First-principles data

MoP (molybdenum phosphide) in P-6m2, No. 187, diffusion of interstitial palladium by PBEsol on r2SCAN geometries (remark: not checked against measurements) → migration barrier (along [001]) 1.81 eV, migration barrier (in all three dimensions) 1.81 eV, solution energy at the highest saddle (against bulk Pd) 6.85 eV
H-covered Si(110), reaction H* + H* → H2(g) (recombinative desorption) at two top atoms that face each other across a trough (Ge-H and Ge-H), 1.25 nm² cell by transition-state theory on HSE06-D3(BJ)//r2SCAN+rVV10 (remark: r2SCAN+rVV10 missed its lab check on barriers) → log10 of the rate constant of crossing the barrier in s⁻¹ (400 °C) 0.8, log10 of the rate constant of crossing the barrier in s⁻¹ (600 °C) 4.0, log10 of the rate constant of crossing the barrier in s⁻¹ (800 °C) 6.0, log10 of the rate constant of crossing the barrier in s⁻¹ (1000 °C) 7.4
interstitial Pd atom in amorphous hydrogenated silicon nitride, a-SiN:H, containing 20 at.% H, total charge 0, sample mean over the set of cells by DD-PBE0 on r2SCAN geometries (remark: not checked against measurements; the glass is a bond-switching model; the guest binds to a flaw of the glass in some cells) → barrier to migrate 10 Å from its lowest site 1.30 eV
otherwise H-covered Si(001)-2×1, band of the antisymmetric Ge-H stretch of GeH3 bonded to Ge (2 modes per cell) at the reacting site after the step Ge2H6(g) → Ge2H5* + H* (at the two atoms of one dimer (bare Si and bare Ge)), 2.4 nm² cell by rev-vdW-DF2 (remark: the product may have lower forms) → harmonic wavenumber (intensity-weighted mean) 2072 cm-1